Computed values

1. Mn substituting for Co at the coincidence interface of Si-terminated CoSi2(111) with β-Si3N4(0001), one impurity atom per 0.49 nm², near-coincidence match of 4:1 surface cells, in-plane rotation 0°, misfit accommodated by straining Si$_3$N$_4$ -1.2% and -1.2%: DFT-r2SCAN (remark: not checked against measurements; an idealized interface, with no sites tried inside the Si3N4) energy of the solute at its most stable segregation site minus that on a substitutional site in bulk CoSi$_2$ -0.59 eV